Computed values

low-density non-crystalline InGaZnO4 (mass density 5.53 g/cm³), In atom (with a share of the trapped electrons; neighbours O at 2.21, 2.25, 2.30, 2.39 and 2.42 Å; nearest metal In at 2.87 Å; 2.76 Å from the defect) at interstitial H (charge -1; as a hydroxyl; nearest metals Ga at 2.3 Å, Zn at 2.6 Å, In at 2.8 Å, In at 2.8 Å and Zn at 2.9 Å); r2SCAN ΔSCF (remark: not checked against measurements; a learned potential made the glass; it may ionize in a larger cell; metals trap two of the electrons, and in HSE06 such forms are almost never as stable as charge +1; includes a lasting rearrangement of the glass; without the cell's charged background, about 0.2 eV higher per unit of positive charge); In 3d binding energy relative to the average for indium in the defect-free film: -0.66 eV